When ordered In0.75Ga0.25P0.75Sb0.25 (No. 25) is calculated with DFT (r2SCAN) (remark: without LO-TO splitting), the maximum zone-center phonon frequency (no LO-TO splitting) is 334 cm^-1. We ran SevenNet-l3i5 (machine-learned potential) on PdRh2Pt (No. 119) (remark: without LO-TO splitting) and found that its maximum zone-center phonon frequency (no LO-TO splitting) is 184 cm^-1.